formula & functional & remark & result \\
\hline
film of CaHI (001) [P4/nmm] on BaTiO$_{3}$ (100) [P4mm] & r²SCAN+rVV10 & - & work of separation 0.418 J/m²; shortest distance across 3.14 Å; interface dipole -0.896 eV \\
Ta$_{4}$AlC$_{3}$ (0001) [P6$_{3}$/mmc]/Bi$_{2}$Al$_{4}$O$_{9}$ (100) [Pbam] stack & r²SCAN+rVV10 with HSE06 band edges & this method failed a lab check: a barrier's change between two metals on one substrate & electron barrier 2.25 eV; hole barrier 1.61 eV \\
Pna21 MgSiN2(120) on P63/mmc AgAlO2(11-20) & r²SCAN+rVV10 with HSE06 band edges & - & valence offset (film less substrate) -0.0467 eV; conduction offset (film less substrate) 2.66 eV \\
film of Al (111) [Fm$\bar{3}$m] on Pt$_{2}$Si$_{3}$ (0001) [P6$_{3}$/mmc], coincidence cell 3 & r²SCAN+rVV10 & - & work of separation 2.62 J/m²; shortest distance across 2.45 Å; contact potential -0.228 eV \\